grain boundary diffusion of Sc along the Σ5 (310)[001] symmetric tilt grain boundary in fcc Rh | RPBE (remark: the same calculation in r2SCAN missed its lab check; may depend on the cell's width) | diffusion barrier of the Sc interstitial or interstitialcy along [001] 1.13 eV | diffusion barrier of the Sc interstitial or interstitialcy along [1-30] 1.40 eV
isolated slab with 6 metal-atom layers built from bulk ferroelectric Pca21 ZrO2 in the (010) orientation, polarization along c, H2O adsorbed on both sides, 4 per side per 27 Å² surface cell | PBEsol on r2SCAN+rVV10 geometries (remark: not checked against measurements; some molecules are loosely bound and turn easily; sensitive to the arrangement of H) | unsigned vacuum potential jump ΔV_vac between opposite faces 0.02 eV
elementary step AlCl3(ads) + CuCl(ads) → AlCl4(ads) + Cu(ads) on θ-CuAl2(101) (Al/Cu termination) | rev-vdW-DF2 (remark: this method missed its lab check) | activation energy relative to the separately adsorbed reactants 0.49 eV
Hf_Ta substitutional defect in amorphous Ta4N, unweighted average over sites | RPBE on r2SCAN geometries (remark: not checked against measurements; a learned potential made the glass) | substitution energy relative to bulk Hf and bulk Ta -0.01 eV
Hf_Ru substitutional defect in amorphous Ru50Zr50, unweighted average over sites | r²SCAN (remark: a learned potential made the glass) | atoms-in-molecules (AIM) charge on Hf 0.85 e | Bader atomic volume of Hf 17.1 Å³ | local magnetic moment of Hf 0 μB | shortest Hf–X distance (X = any atom) 2.55 angstrom
IrSi (Pnma, No. 62), vacancy-mediated migration of Cu, at a Si lattice site with a paired Si vacancy, cell axes ordered b < a < c | PBEsol on r2SCAN geometries (remark: not checked against measurements; activation energies built on it missed their lab check) | energy barrier for migration parallel to [010] 0.68 eV | Em (3D), upper bound 1.70 eV | energy of the highest solute–vacancy exchange transition state above the lowest-energy solute–vacancy pair 0.36 eV
thermal atomic layer deposition of Mo5Si3 from MoCl4 followed by SiH2I2 on the Si-terminated Mo5Si3(110) surface, doses: 10 Pa for 2 s then 100 Pa for 10 s, with 5 s purges | a mean-field microkinetic model on RPBE//rev-vdW-DF2 (worse than guessing on published processes) (remark: this model missed its lab check; some by-products' volatility is assumed; self-limited growth, off the film's composition; the amount may depend on the film's assumed reach) | net Mo GPC at 400 °C 0.80 atoms/nm² | net Si GPC at 400 °C 1.6 atoms/nm²
amorphous indium gallium zinc oxide with an atomic ratio of In:Ga:Zn = 2:3:1, In atom (bonded to 5 O and 1 H; to 6 O without the defect; 2.23 Å from the defect) at an O vacancy holding one H (charge +1; as H on metal; the missing O was bonded to 2 In, 1 Ga and 1 Zn; nearest metals Ga at 2.1 Å, In at 2.2 Å, Zn at 2.3 Å, In at 2.9 Å and Ga at 3.5 Å) | LAK on r2SCAN geometries (remark: such values missed their lab check, which had only other elements; a learned potential made the glass; the sign means little, as η is near 1) | ¹¹⁵In C_Q -220 MHz
Ge(111), with one H on each top Ge atom, after replacing 4.8 H per nm² by F, 1.25 nm² cell | r2SCAN+rVV10 | ⟨q_Bader⟩, added F, CN_Ge = 1 -0.70 e | mean length of the F-Ge bonds formed by added F with Ge coordination number 1 1.748 angstrom
wurtzite AlN, P dopant on a N site, +1 charge state with 1 unpaired e⁻ | PBEsol (partly with r2SCAN force constants) + T-matrix (remark: not checked against measurements; the defect's scattering is probably a little low; a charged defect's resonance can depend on the cell's size; leaves out scattering by the defect's spin or reorientation; sensitive to a small gap between the defect's levels) | first (lowest) phonon-scattering resonance frequency, from phase shifts, whether sharp or broad 3.6 THz
Nb at the Rh/TaN coincidence phase boundary, (111) plane of Rh against the Ta-terminated (0001) plane of WC-type TaN, A = 1.00 nm² per solute, coincidence lattice of 16:13 surface meshes, azimuthal rotation 13.9°, TaN strained by 1.5% and 1.5% | r²SCAN (remark: not checked against measurements; an idealized interface, with no sites tried inside the TaN) | E_seg,min (from a bulk Rh substitutional site, negative if bound) 0.18 eV
Q³ α-cristobalite SiO2(101) surface (4.9 SiOH nm⁻²), band of the O-H stretch of weakly hydrogen-bonded OH bonded to Si (the lower in wavenumber of 2 such; 4 modes per cell) at the reacting site before the step O-H* + HfCp2Cl2 → O-Hf(C5H5)2Cl* + HCl, supercell cross-section 1.6 nm² | r2SCAN+rVV10 (remark: not checked against measurements) | per-cell infrared absorption intensity for light polarized normal to the surface 71 km/mol